Calculations on TiGa₂ (Cmmm) with DFT (PBEsol) yield a density of states within about 0.2 eV of the Fermi energy of 0.401 states/eV per atom.

With BEEF-vdW, we obtain for YHf₃N₄ (P6₃/mmc) a V/N of 12.4 A^3/atom.